Simulation summary

When monoclinic ReTl2Br6 (space group C2/m) is calculated with r²SCAN+rVV10 (remark: not the ground state), the electron effective mass m* is 0.82 m₀.
When monoclinic ordered Mg2Si0.75Ge0.25O4 (space group Pm) is calculated with DFT-r2SCAN, the electron effective mass m* is 0.46 m₀.
When monoclinic ordered Cu2Si0.5Ge0.5Se3 (space group Cm) is calculated with vdW-DF-cx (remark: doubtful: the gap is so narrow that the bands may be inverted), the electron effective mass m* is 0.07 m₀.
When tetragonal Pd4Ti3Sb4 (space group I-42m) is calculated with DFT-PBEsol, the electron effective mass m* is 0.81 m₀.